Simulation summary

Within RPBE, Ge5C3 (Pm) is found to have a DOS within ~0.2 eV of E$_F$ of 0.100 states/eV per atom. Ti3S2Se4 (P-3m1) was studied in rev-vdW-DF2, where its DOS within ~0.2 eV of E$_F$ equals 0.290 states/eV per atom. cubic NiSe (F$\bar{4}$3m, No. 216) (on the lattice of CuSe) was studied in WC, where its DOS within ~0.2 eV of E$_F$ equals 1.113 states/eV per atom, its mean magnitude of the group velocity on the Fermi surface equals 4.827 10⁵ m/s and its highest spin magnetic moment among all atomic sites equals 0.000 μ_B. Within DFT-PBE, Co2PdNi4 (R-3m) (+2.4% biaxial strain in the (0001) plane) (remark: doubtful) is found to have a DOS within ~0.2 eV of E$_F$ of 1.454 states/eV per atom, a spin polarisation near the Fermi level of -76.26 %, a highest spin magnetic moment among all atomic sites of 1.833 μ_B and a strain energy of 15.06 meV per atom.